First-principles data

MACE-MPA-0+D3(BJ) (machine-learned potential) predicts that Ga2NP (Pm) (-1% biaxial strain in the (100) plane) has a volume per atom of 15.2 Å^3/atom.